## monoclinic ordered GeS$_{0.5}$Te$_{0.5}$Se (space group Cm, no. 8)
rVV10 results
largest normal-mode wavenumber at the simulation cell's Brillouin-zone center: 357.3 cm⁻¹
ΔE$_{mix}$ vs. Cm Ge$_{2}$SSe$_{3}$ and Cm Ge$_{2}$STe$_{3}$: 9.289 meV atom⁻¹

## monoclinic NaMg$_{2}$InSe$_{3}$S (space group Cm, no. 8)
HSE results
largest normal-mode wavenumber at the simulation cell's Brillouin-zone center: 315.0 cm⁻¹
ΔE$_{mix}$ vs. I$\bar{4}$2m NaMg$_{2}$InSe$_{4}$ and I$\bar{4}$2m NaMg$_{2}$InS$_{4}$: 2.084 meV atom⁻¹

## Hf4Te3Se (space group C2)
r²SCAN results
largest normal-mode wavenumber at the simulation cell's Brillouin-zone center: 208.5 cm⁻¹
ΔE$_{mix}$ vs. I41md HfSe and I41md HfTe: 38.26 meV atom⁻¹

## orthorhombic yttrium indium aluminum nitride (YIn$_{2}$AlN$_{4}$) (space group Pmm2, no. 25)
HSE results
largest normal-mode wavenumber at the simulation cell's Brillouin-zone center: 696.8 cm⁻¹

## orthorhombic SiGe$_{2}$S$_{6}$ (space group Fdd2, no. 43)
GGA-PBEsol results
largest normal-mode wavenumber at the simulation cell's Brillouin-zone center: 537.5 cm⁻¹
ΔE$_{mix}$ vs. Fdd2 GeS$_{2}$ and Fdd2 SiS$_{2}$: 1.752 meV atom⁻¹

## orthorhombic barium indium silicide (Ba$_{2}$In$_{3}$Si) (space group Amm2, no. 38)
PET-OMat-S (machine-learned potential) results
largest normal-mode wavenumber at the simulation cell's Brillouin-zone center: 205.3 cm⁻¹

## tetragonal magnesium sulfide (space group P4$_{2}$/mnm, no. 136), under 2 GPa pressure
r²SCAN results
largest normal-mode wavenumber at the simulation cell's Brillouin-zone center: 391.4 cm⁻¹

## CaThIBr5 (space group P1)
r2SCAN+D3(BJ) results
largest normal-mode wavenumber at the simulation cell's Brillouin-zone center: 216.2 cm⁻¹
ΔE$_{mix}$ vs. C2/m CaThI$_{6}$ and C2/m CaThBr$_{6}$: 1.316 meV atom⁻¹

## orthorhombic Ba$_{4}$SrAu$_{2}$S$_{4}$O$_{4}$ (space group Immm, no. 71)
MACE-MPA-0 (machine-learned potential) results
largest normal-mode wavenumber at the simulation cell's Brillouin-zone center: 431.6 cm⁻¹

## monoclinic Y$_{3}$AsSe$_{2}$ (space group C2/m, no. 12)
PET-OMAD-S (machine-learned potential) results
largest normal-mode wavenumber at the simulation cell's Brillouin-zone center: 215.4 cm⁻¹

## orthorhombic gallium tantalate (space group Pnc2, no. 30)
HSE results
largest normal-mode wavenumber at the simulation cell's Brillouin-zone center: 879.6 cm⁻¹

## rhombohedral sodium gold fluoride (NaAuF$_{2}$) (space group R$\bar{3}$m, no. 166)
GGA-PBEsol results
largest normal-mode wavenumber at the simulation cell's Brillouin-zone center: 495.0 cm⁻¹